Computed values

The etch step (*Ge)3GeBr + HF(g) → (*Ge)2GeBrF + *GeH (HF breaking the Ge-Ge back bond) on Ge(111), with one Br on each top Ge atom (1.25 nm² cell) was studied in r²SCAN+rVV10 (remark: this method missed its lab check on barriers; a higher saddle may lie on the way; other bonds change too; the product probably lies well above its usual form), where its reverse activation energy equals 1.00 eV.
Within HSE06-D3(BJ)//r²SCAN+rVV10, the etch step *Ga + *OH + HF(g) + NH3(g) → *Ga-F + H2O(g) + NH3(g) (HF turning OH into H2O, with NH3 as the proton's relay) on OH/H2O-terminated GaN(0001) (3:1 ratio, one ligand on every top Ga) (surface area of 1.05 nm² per cell) (remark: not checked against measurements; a barrierless path may exist; a higher saddle may lie on the way; the polar slab has an unscreened field; the saddle covers only a later part of the step; the saddle covers only part of the step; the saddle may be that of another motion; the surface is metastable, as it has a lower form) is found to have a reverse barrier height referenced to an intermediate of 0.44 eV.